Formula; System; Theory; Remark; Result
bare Al(111); "Ge atom (in GeH3; bonded to 3 H, and to Al of the surface) of the adsorbed product of the step GeH4 → GeH3* + H*, coverage 0.91 per nm²"; PBEsol ΔSCF on r²SCAN+rVV10 geometries; "not checked against measurements; a 3p hole stands in for the 3d one; the product may have lower forms"; EB(Ge 3d5/2) + Φ(adsorbate-free surface) − EB(Ge 3d5/2 of Ge bonded to 4 H in gas-phase GeH4) -3.55 eV
a-SiO2 functionalized with OH at 4.1 groups/nm²; "Ge atom (in GeH2; bonded to 2 H, and to 2 O of the surface) of the adsorbed product of the step O-H* + O-GeH3* → (O)2GeH2* + H2 (earlier: Ge2H6 binds at O-H and loses GeH3 as GeH4; GeH3 = germyl), coverage 0.69 per nm²"; r²SCAN ΔSCF on r²SCAN+rVV10 geometries; "not checked against measurements; one small patch, and a learned potential made the glass; the surface is metastable, as it has a lower form; a 3p hole stands in for the 3d one; the product may have lower forms"; "Ge 3d5/2 CLS vs. the Ge site with 3 H and one Ge as bonded neighbors in gas-phase Ge2H6 1.46 eV; Ge 3d5/2 chemical shift in the initial-state approximation, referenced to germanium bonded to 3 H and one Ge in the free Ge2H6 molecule 1.75 eV; Ge 3d5/2 BE shift due to final-state effects (ref. Ge bound to 3 H and Ge in Ge2H6 vapour) -0.29 eV"